Calculated properties

Q: What does hybrid DFT (HSE06) give for a vacancy–phosphorus defect pair (VSi–PGe) in zinc blende Si0.5Ge0.5 (an ordered alloy, charge -1, spin 1, about C3v symmetry, nucleus: Ge with 4 Si at 2.40 to 2.41 Å, 4.09 Å from the atom with the most spin, mean of 3 alike) (remark: the ground state is unsure; the isotropic part lacks core polarization)?
A: The germanium-73 hyperfine tensor eigenvalue closest to zero is -3.28 MHz, the ⁷³Ge hyperfine principal value A_2 (ordered by magnitude) is -3.39 MHz and the largest-magnitude principal value of the ⁷³Ge hyperfine tensor is -5.60 MHz.

Q: What does hybrid DFT (HSE06) give for nitrogen on the oxygen site (NO) in rutile GeO2 (space group P4_2/mnm) (charge +2, spin 1/2, about C1 symmetry, nucleus: Ge with 5 O at 1.83 to 1.91 Å and 1 N at 2.04 Å, 2.04 Å from the atom with the most spin) (remark: this charge is never the stable one; the isotropic part lacks core polarization)?
A: The germanium-73 hyperfine tensor eigenvalue closest to zero is 7.83 MHz, the ⁷³Ge hyperfine principal value A_2 (ordered by magnitude) is 7.88 MHz and the largest-magnitude principal value of the ⁷³Ge hyperfine tensor is 8.45 MHz.

Q: What does hybrid DFT (HSE06) give for a fluorine–vacancy defect pair (F_i–V_Ge) in Ge (at the measured lattice, charge -2, spin 1/2, about C1 symmetry, nucleus: Ge with 4 Ge at 2.46 to 2.49 Å, 4.26 Å from the atom with the most spin) (remark: probably depends on the cell's size; sensitive to the k-mesh; the isotropic part lacks core polarization)?
A: The germanium-73 hyperfine tensor eigenvalue closest to zero is -9.42 MHz, the ⁷³Ge hyperfine principal value A_2 (ordered by magnitude) is -9.76 MHz and the largest-magnitude principal value of the ⁷³Ge hyperfine tensor is -15.5 MHz.